Computed values

## AlGa₄CuO₈ in F4̄3m, neutral missing O atom (v_O) (next to 1 Al and 3 Ga), 28-atom supercell, elemental reference states
HSE06 results
remark: doubtful: it includes the strain energy of another functional's geometry
E_f: 5.93 eV

## SnIr₂LaGe in P4/nmm, substitutional In impurity at the Ge site (In_Ge), 1 in every 8 substituted
HSE06 results
DOS near EF (about ±0.4 eV): 0.453 states/eV per atom

## NiMnNa₂O₄ in P2/m, neutral missing Mn atom (v_Mn), 32-atom supercell, elemental reference states
PBEsol results
E_f: 4.02 eV

## HfTi3Si4 in Pmc21, (110) surface, 8.3 Å film
mBEEF results
work function: 3.82 eV

## ZnHgSe₂ in I4̄2d, substitutional Cu impurity at the Hg site (Cu_Hg), 1 in every 10 substituted
optB88-vdW results
calculated HOMO-LUMO energy gap ΔEHL: 0.000 eV

## VIr8, (110) film, about 11 Å thick ({100} on the underlying cubic axes), with Cu for the outermost Ir
SOGGA results
work function: 4.26 eV

## Zn₃MgTe₄, slab model of the (112̄0) surface, t ≈ 11 Å, outermost Te atoms replaced with S
r2SCAN results
ionization potential: 5.58 eV

## Rh₂LaSbAs in P4/nmm
vdW-DF-C09 results
DOS near EF (about ±0.2 eV): 0.687 states/eV per atom

## V3Co in Pm-3n, Nb substituting for V, 1 in 24
GAM results
remark: doubtful: it includes the strain energy of another functional's geometry
substitutional energy: 0.46 eV

## CaSr₂Ba₃ in Cmmm, (100) facet, film thickness 16.6 Å
r²SCAN+SOC results
calculated Eg: 0.00 eV

## In₂Ni₄Sr in I4/mcm, (100) facet, film thickness 7.8 Å
HSE06 results
DOS near EF (about ±0.2 eV): 0.628 states/eV per atom

## AlScY₂O₆ in R3̄, substitutional Ca impurity at the Sc site (Ca_Sc), 1 in every 4 substituted
r2SCAN results
lattice parameter along the a axis: 5.535 Å
unit-cell edge length c: 13.12 Å
mean distance between the dopant and its 6 nearest neighbours: 2.226 Å
relative change in mean atomic volume: 2.267 %

## Al₄NiRh₅ in P4/mmm, neutral missing Rh atom (v_Rh) (site 1 of 3), 40-atom simulation cell
PBEsol results
DOS near EF (about ±0.4 eV): 0.630 states/eV per atom
spin polarisation in the vicinity of the Fermi level: -34.47 %
net spin magnetization integrated over the cell: 5.614 Bohr magnetons
maximum local spin moment: 0.829 Bohr magnetons

## Ga₆Ag₅Mg in C2/m, (010) facet, film thickness 13.2 Å
r²SCAN+D3(BJ)-ATM results
DOS near EF (about ±0.2 eV): 0.341 states/eV per atom

## Ga₃Sc₁₀Sb₃ in P6̄2m, neutral Sc on the Sb site (Sc_Sb), 32-atom simulation cell
r²SCAN+SOC results
DOS near EF (about ±0.4 eV): 0.812 states/eV per atom

## Nb₄Ti₂CN₅ in P1, substitutional O impurity at the N site (O_N) (site 1 of 5), 1 in every 15 substituted
r2SCAN results
lattice parameter along the a axis: 4.380 Å
unit cell dimension b: 5.351 Å
unit-cell edge length c: 6.202 Å
mean distance between the dopant and its 6 nearest neighbours: 2.335 Å
relative change in mean atomic volume: 0.349 %